1. AgAlCd2Te4 [I-42m]: r²SCAN m_h* (harmonic average over directions) 0.328 m_0, polycrystalline shear modulus in the Voigt-Reuss-Hill approximation 15.64 GPa, isotropic Young's modulus in the Voigt–Reuss–Hill (VRH) scheme 41.90 GPa, C11 57.12 GPa, C12 36.36 GPa
2. As2BaO8Ti [P-3]: r²SCAN (remark: doubtful) m_h* (harmonic average over directions) 1.920 m_0
3. LiTaPtZn [F-43m]: rSCAN m_h* (harmonic average over directions) 0.341 m_0
4. RbGeAs [P3m1]: r²SCAN m_h* (harmonic average over directions) 0.252 m_0
5. Pb3STeSe [Cmcm]: TPSS m_h* (harmonic average over directions) 0.155 m_0
6. AuCl2CuS4 [C2]: LDA (remark: doubtful) m_h* (harmonic average over directions) 1.112 m_0
7. BiCa2Rb2Sb [P4mm]: PBEsol+D3(BJ) (remark: doubtful) m_h* (harmonic average over directions) 2.989 m_0
8. F4PbSr [R-3m]: PBEsol+D3 m_h* (harmonic average over directions) 4.707 m_0
9. C2Cl4Lu3Sc [Pm]: r2SCAN+D3(BJ) (remark: doubtful) m_h* (harmonic average over directions) 0.979 m_0
10. BKMgN2 [I-4m2]: EV93 (remark: doubtful) m_h* (harmonic average over directions) 3.085 m_0
11. Cs2GaScO4 [P2/m]: r²SCAN m_h* (harmonic average over directions) 1.002 m_0
12. I6MnPb2 [P-31m]: r2SCAN+rVV10 (remark: doubtful) m_h* (harmonic average over directions) 0.585 m_0
13. S3SbY [P21/m]: AK13 m_h* (harmonic average over directions) 0.877 m_0
14. Cu2KRbTe4Zr [P2]: r²SCAN m_h* (harmonic average over directions) 0.722 m_0
15. Cd2MnSe3 [P63mc]: r²SCAN (remark: not the ground state) m_h* (harmonic average over directions) 0.303 m_0, largest local magnetic moment (spin contribution) 4.512 μB
16. As2Cd2CuO8 [P-1]: PBEsol m_h* (harmonic average over directions) 2.839 m_0, polycrystalline shear modulus in the Voigt-Reuss-Hill approximation 22.68 GPa, isotropic Young's modulus in the Voigt–Reuss–Hill (VRH) scheme 60.66 GPa, largest local magnetic moment (spin contribution) 0.615 μB, VRH Poisson's ratio 0.337, polycrystalline longitudinal sound velocity 4.176 km/s
17. KLiCdS2 [P2/c]: r²SCAN (remark: doubtful) m_h* (harmonic average over directions) 0.922 m_0
18. AlAs5Ga2In2 [Imm2]: r²SCAN m_h* (harmonic average over directions) 0.348 m_0
19. AlLaSSe [Pm]: HISS (remark: doubtful) m_h* (harmonic average over directions) 0.684 m_0
20. HfSiC2 [P63mc]: EV93 m_h* (harmonic average over directions) 0.505 m_0
21. GaGeO3 [P-31m]: PBEsol m_h* (harmonic average over directions) 0.821 m_0, polycrystalline shear modulus in the Voigt-Reuss-Hill approximation 57.93 GPa, isotropic Young's modulus in the Voigt–Reuss–Hill (VRH) scheme 150.7 GPa, C11 264.5 GPa, C12 93.58 GPa
22. BeCd3S3Te [R3m]: r²SCAN (remark: doubtful) m_h* (harmonic average over directions) 0.490 m_0
23. yttrium orthoaluminate (YAlO3) [Pmc21]: PBEsol (remark: doubtful) m_h* (harmonic average over directions) 0.946 m_0
24. Pb3Se3SnTe [R3m]: mBEEF (remark: doubtful) m_h* (harmonic average over directions) 0.471 m_0